Calculated properties

According to BEEF-vdW, a (11-20)-oriented intermetallic CoPt surface [No. 160] (5.3 Å film) (remark: doubtful: it includes the strain energy of another functional's geometry) has a surface energy per unit area of 1.91 J m⁻².
At the DFT-PBEsol level, a neutral C interstitial (C_i) in intermetallic MgNi [No. 194] (36-atom cell, Ni-rich) shows an E_form of 0.86 eV.
According to SevenNet-0 (machine-learned potential), a substitutional Ni impurity at the Co site (Ni_Co) in inverse Heusler CoFe2Ge (1 in 8) has an energy of substitution of 0.01 eV.
At the DFT-PBEsol level, a (010) slab of hafnium zirconium tungsten carbide (HfZrW2C4) [No. 12] (6.3 Å film) (remark: doubtful) shows an electronic density of states near the Fermi level (within about 0.2 eV) of 0.473 states/eV per atom.
At the HSE06+D3(BJ) level, Ga3In3S2Se4 [No. 156] shows a calculated largest Eg near the Fermi energy of 0.891 eV and a calculated HOMO-LUMO gap of 0.891 eV.
At the PBEsol+SOC level, intermetallic Fe5NiAl6 [No. 65] shows a calculated band-gap energy of 0.00 eV.
According to DFT-r2SCAN, a (010)-oriented intermetallic Y4CuIn surface [No. 11] (13.9 Å film) has a surface energy per unit area of 1.15 J m⁻².
At the HISS+SOC level, BiSbSe2Te [No. 11] shows a me* of 0.15 m₀.
According to DFT-HSE06, the (100) surface of In2BPAs2 [Imm2] (7.6 Å film) has an IP of 4.68 eV.
According to DFT-HSE06, Cs4Se2TeS3 [No. 1] has a formation energy per atom of -0.87 eV/atom.
At the HSE12 level, a (100)-oriented Ga2InAs2Sb surface [No. 119] (6.3 Å film) shows a calculated band-gap energy of 0.76 eV.
At the DFT-PBEsol level, a (110)-oriented intermetallic CoNi2Zn surface [No. 123] (3.6 Å film) shows a surface energy per unit area of 2.20 J m⁻².
At the DFT-r2SCAN level, a substitutional Ag impurity at the Ni site (Ag_Ni) (next to 4 Co, 4 Fe and 4 Ni) in intermetallic MnFeCo2Ni4 [No. 99] (1 in 16) shows a cell parameter a of 3.523 Å, a lattice constant c of 7.286 Å, an average nearest-neighbor distance at the 12-coordinate dopant site of 2.572 Å and a volume change per atom of 1.952 %.
According to DFT-r2SCAN, intermetallic NiIn3 [No. 136] (remark: without LO-TO splitting) has a top zone-centre optical mode of 226 cm⁻¹.
At the EV93 level, a (11-20) slab of platinum zinc aluminum silicide (Pt2Zn4AlSi) [No. 187] (4.2 Å film) shows a work function of 4.04 eV.
According to HSE06+BSE, a (11-20) slab of magnesium lead sulfide (MgPbS2) [No. 166] (3.9 Å film) has a binding energy Eb of the lowest-energy direct exciton of 1.399 eV and a lowest bright exciton energy of 2.330 eV.
At the DFT-PBEsol level, a (001)-oriented intermetallic Ti6AuGa5 surface [No. 71] (17.7 Å film) shows a surface energy per unit area of 1.71 J m⁻².
According to DFT-r2SCAN, the (001) surface of TiGa2 [I41/amd] (6.0 Å film) has a work function of 4.24 eV.
At the DFT-HSE06 level, a substitutional Cd impurity at the Ag site (Cd_Ag) (5-fold site) in intermetallic La2Ag3InAl4 [No. 115] (1 in 12) shows an energy of substitution of 0.16 eV.
According to AM05, a (101)-oriented Ruddlesden-Popper Fe2Sr3O6 surface (7.5 Å film) (remark: not the ground state) has a work function of 3.20 eV.
According to DFT-HSE06, platinum telluride (PtTe5) [No. 65] (remark: doubtful: it includes the strain energy of another functional's geometry) has a formation energy per atom of -0.17 eV/atom.
At the PET-OMat-S (machine-learned potential) level, intermetallic La6TiNbBi10 [No. 162] shows a transverse wave speed cT in a polycrystalline solid of 1.655 km/s and a Debye characteristic temperature from elastic data of 176.5 K.
At the DFT-HSE06 level, a neutral H interstitial in HfTa3C2 [P63/mmc] (48-atom cell, from the pure elements) (remark: doubtful: it includes the strain energy of another functional's geometry) shows an E_form of -0.86 eV.
According to mBEEF, a (100)-oriented SnCd2SiAs4 surface [No. 82] (14.9 Å film) has an electron affinity (EA) of 4.06 eV.
According to HISS, Sr2Cu2SSeF2 [P4mm] has a calculated largest Eg near the Fermi energy of 3.157 eV and a calculated HOMO-LUMO gap of 3.157 eV.
At the DFT-HSE06 level, AlGaMgSe2STe [No. 1] shows a mean interatomic distance between sulfur and its 3 nearest neighbouring atoms of 2.350 Å.
According to HISS, intermetallic MgAg2Zn6 [No. 12] has a calculated band-gap energy of 0.00 eV.
At the HISS level, a (101) slab of vanadium tungsten silicide (VW4Si3) [No. 140] (8.6 Å film) (remark: doubtful: it includes the strain energy of another functional's geometry) shows a surface energy per unit area of 2.70 J m⁻².
At the DFT-r2SCAN level, CdK2GeSe4 [No. 121] shows a me* of 0.49 m₀.
According to DFT-r2SCAN, intermetallic Ta4V4Fe3Co [No. 125] has a volume per atom of 14.1 A^3/atom.
According to DFT-HSE06, a (110) slab of calcium iron nitride (Ca3FeN3) [No. 63] (12.8 Å film) has a calculated band-gap energy of 0.21 eV.
According to r²SCAN+rVV10, a neutral Cu-on-Ru antisite defect (Cu_Ru) in ruthenium copper oxide (RuCuO4) [No. 30] (24-atom cell, from the pure elements) has an E_form of 3.54 eV.